formula	system	theory	remark	result
TaF5* + H* → TaF4* + HF* on Al-terminated Al3Ta(110)	-	r2SCAN+rVV10//rev-vdW-DF2	this method puts whole depositions too far uphill	Δ_rE for separately adsorbed species 1.38 eV
α-cristobalite SiO2(101) with 4.9 single silanols per nm²	reaction O-SiMe2(NMe2)* + MeOH → O-SiMe2(OMe)* + HNMe2 (co-reactant's ligand exchange; following O-H* + SiMe2(NMe2)2 → O-SiMe2(NMe2)* + HNMe2; the grafted Si is bonded to one O of the surface), 1.63 nm² cell	r2SCAN+rVV10	not checked against measurements; the by-product is still bonded	product-complex energy relative to the separated reactants (products adsorbed, not yet desorbed) 0.27 eV
dissociation of adsorbed HCO into adsorbed CO and H on Ru(10-15)	-	RPBE//rev-vdW-DF2	not checked against measurements	Δ_rE for separately adsorbed species -0.75 eV
MoN(CO)2* → MoN(CO)* + CO* on the Mo/N-terminated β-Mo2N(001) surface	-	RPBE//rev-vdW-DF2	this method puts whole depositions too far uphill	Δ_rE for separately adsorbed species 0.00 eV
bare Mo(110) surface	reaction Mo(PhEt)2 → C16H19Mo* + H* (by C-H scission; Mo(PhEt)2 = bis(ethylbenzene)molybdenum) at a full inhibitor layer of trimethoxy(propyl)silane (bound by Si(nPr)(OMe)3 → SiC5H13O2* + CH2O* + ½ H2; 2.0 per nm²), less one molecule per cell,, simulation cell cross-section 1.54 nm²	optB88-vdW//r2SCAN+rVV10	not checked against measurements	ΔE_rxn (separated reactants → adsorbed products) -2.40 eV
bare Co(0001) surface	reaction Hf(NO3)4 → HfN4O12* (with its ring open), simulation cell cross-section 0.84 nm²	rev-vdW-DF2//r2SCAN+rVV10	not checked against measurements	reaction energy from the separated reactants to the adsorbed products, with the surface annealed -4.05 eV
the reaction Ta(NH)Br3* → TaNBr3* + H* on N-terminated ε-TaN(10-11)	-	rev-vdW-DF2	this method puts whole depositions too far uphill	Δ_rE for separately adsorbed species -1.10 eV
TiN (100), bare	reaction Ta(NMe2)5 → C10H29N5Ta* + H* (by C-H scission, with the H going to the surface's N; Ta(NMe2)5 = pentakis(dimethylamido)tantalum), simulation cell cross-section 1.16 nm²	optB88-vdW//r2SCAN+rVV10	not checked against measurements	ΔE_rxn (separated reactants → adsorbed products) -1.01 eV
2×1-reconstructed Si(100) with both atoms of each dimer terminated by one H apiece	reaction Si-H* + SiHCl3 → Si-SiHCl2* + HCl, simulation cell cross-section 1.18 nm²	HSE06-D3(BJ)//r2SCAN+rVV10	not checked against measurements	ΔE_rxn (separated reactants → adsorbed products) 0.15 eV; net reaction energy with reactants and products at infinite separation 0.33 eV; byproduct desorption energy, E_des 0.18 eV
a-Si3N4 surface bearing 4.3 NH2 groups and 4.3 NH groups per nm²	reaction [CHO2]* + MoO2Cl2 → Cl* + [CHO2]MoO2Cl at a full inhibitor layer of HCOOH (bound by HCOOH + NH2* → CHO2* + NH3; 4.3 per nm²), simulation cell cross-section 1.16 nm²	r2SCAN+rVV10	not checked against measurements; its edge-sharing tetrahedra may be unusually reactive; one patch of a glass that a learned potential made; the slab has a lower form	net reaction energy with reactants and products at infinite separation 0.43 eV
bare Cu(111) surface	reaction phenol → OPh* + H* (by O-H scission), simulation cell cross-section 0.88 nm²	r2SCAN+rVV10	not checked against measurements	ΔE_rxn (separated reactants → adsorbed products) -1.12 eV
the reaction H2* → 2 H* on Rh(111)	-	r2SCAN+rVV10//rev-vdW-DF2	not checked against measurements; the slab's lower magnetic state isn't used	Δ_rE for separately adsorbed species -0.62 eV